DFT results

At the HSE06 on r²SCAN geometries level, a Ga atom (bonded to 5 O at 1.84 to 2.13 Å) in InGaZnO4 in a low-density amorphous state at 5.24 g/cm³ (defect-free, quenched sample 5) (remark: such values missed their lab check; a learned potential made the glass) shows a gallium-71 quadrupolar coupling C_Q of 12.2 MHz.